1. Mg4Pt2GaAl (P-6m2, hexagonal): r2SCAN meta-GGA elastic constant (C11) 196 GPa, elastic constant (C12) 88.7 GPa, elastic constant (C13) 49.8 GPa, elastic constant (C33) 134 GPa, elastic constant (C44) 54.8 GPa